Simulation summary

| Crystal | Space group | Functional | Vibrational free energy at 50 K [meV per atom] | Vibrational free energy at 100 K [meV per atom] | Vibrational free energy at 200 K [meV per atom] | Vibrational free energy at 298 K [meV per atom] | Vibrational free energy at 600 K [meV per atom] | Vibrational free energy at 1000 K [meV per atom] |
|---|---|---|---|---|---|---|---|---|
| FeAlF6 | R-3 | r²SCAN+U | 63 | 62 | 54 | 38 | -48 | -219 |
| SrGd2O4 | Fd-3m | r2SCAN | 50 | 47 | 35 | 13 | -92 | -289 |